{"compound": "CoPdSi2", "space_group": "P21, No. 4", "method": "WC", "mean density of states in a window of roughly ±0.2 eV centred on E_F [states/eV per atom]": 0.439}
{"compound": "PdNiSi", "space_group": "P-62m, No. 189", "system": "biaxial ε_∥ = +2%, (11-20) plane", "method": "rVV10", "mean density of states in a window of roughly ±0.2 eV centred on E_F [states/eV per atom]": 0.257}
{"compound": "NiCu3Al4", "space_group": "P4/mmm, No. 123", "system": "biaxial ε_∥ = +1.5%, (110) plane", "method": "DFT (PBE)", "mean density of states in a window of roughly ±0.2 eV centred on E_F [states/eV per atom]": 0.247}
{"compound": "AgCuAl2", "space_group": "Fm-3m, No. 225", "method": "DFT (PBE)", "mean density of states in a window of roughly ±0.2 eV centred on E_F [states/eV per atom]": 0.416, "average Fermi velocity [10⁵ m/s]": 9.175, "Drude ħω_p (rms average over x, y and z) [eV]": 8.020, "ρ × λ (directional average) [10⁻¹⁶ Ω m²]": 7.787}
{"compound": "MoNbSe2Te2", "space_group": "P3m1, No. 156", "method": "rev-vdW-DF2", "mean density of states in a window of roughly ±0.2 eV centred on E_F [states/eV per atom]": 0.581}
{"compound": "SrSiCO", "space_group": "P3m1, No. 156", "method": "DFT-LDA", "mean density of states in a window of roughly ±0.2 eV centred on E_F [states/eV per atom]": 0.926, "average Fermi velocity [10⁵ m/s]": 1.524}
{"compound": "HfVSi2", "space_group": "Pmmm, No. 47", "method": "DFT (PBEsol)", "mean density of states in a window of roughly ±0.2 eV centred on E_F [states/eV per atom]": 0.733, "average Fermi velocity [10⁵ m/s]": 3.824}
{"compound": "NbV", "space_group": "Cmmm, No. 65", "system": "+2.4% (010) biaxial strain, out-of-plane dimension fixed", "method": "DFT (PBEsol)", "mean density of states in a window of roughly ±0.2 eV centred on E_F [states/eV per atom]": 1.710, "average Fermi velocity [10⁵ m/s]": 3.840, "average in-plane stress (σ_xx + σ_yy)/2 (tensile > 0) [GPa]": 8.362}
{"compound": "CuSbTe2", "space_group": "R3m", "method": "PBE+D3(BJ)", "mean density of states in a window of roughly ±0.2 eV centred on E_F [states/eV per atom]": 0.372, "average Fermi velocity [10⁵ m/s]": 3.604}
{"compound": "In3PSb2", "space_group": "P3m1", "method": "DFT (PBE)", "mean density of states in a window of roughly ±0.2 eV centred on E_F [states/eV per atom]": 0.051, "G_VRH [GPa]": 21.04, "Young's modulus E in the Hill approximation [GPa]": 54.03, "C11 [GPa]": 72.15, "C12 [GPa]": 27.82, "C13 [GPa]": 23.66}
{"compound": "Pt3PdGe2Si2", "space_group": "Pm, No. 6", "system": "biaxial ε_∥ = +1.5%, (010) plane", "method": "DFT (PBE)", "mean density of states in a window of roughly ±0.2 eV centred on E_F [states/eV per atom]": 0.277}
{"compound": "LuGe2", "space_group": "Cmmm, No. 65", "system": "biaxial ε_∥ = -1%, (100) plane", "method": "r2SCAN meta-GGA", "mean density of states in a window of roughly ±0.2 eV centred on E_F [states/eV per atom]": 0.326, "strain energy per atom [meV/atom]": 1.969, "average in-plane stress (σ_xx + σ_yy)/2 (tensile > 0) [GPa]": -1.556}
{"compound": "Hf4ZrN5", "space_group": "I4/mmm, No. 139", "system": "biaxial ε_∥ = +1%, (001) plane", "method": "DFT (PBEsol)", "mean density of states in a window of roughly ±0.2 eV centred on E_F [states/eV per atom]": 0.313, "strain energy per atom [meV/atom]": 4.396, "average in-plane stress (σ_xx + σ_yy)/2 (tensile > 0) [GPa]": 6.331}
{"compound": "LiCaPb2", "space_group": "F-43m, No. 216", "system": "using the LiCaIn2 cell parameters", "method": "r2SCAN meta-GGA", "mean density of states in a window of roughly ±0.2 eV centred on E_F [states/eV per atom]": 0.358, "average Fermi velocity [10⁵ m/s]": 6.508}
{"compound": "VMoTe4", "system": "sheet", "method": "DFT (PBE)", "mean density of states in a window of roughly ±0.2 eV centred on E_F [states/eV per atom]": 0.474}
{"compound": "rock-salt TiN", "space_group": "Fm-3m", "method": "TPSS", "mean density of states in a window of roughly ±0.2 eV centred on E_F [states/eV per atom]": 0.417, "average Fermi velocity [10⁵ m/s]": 7.145}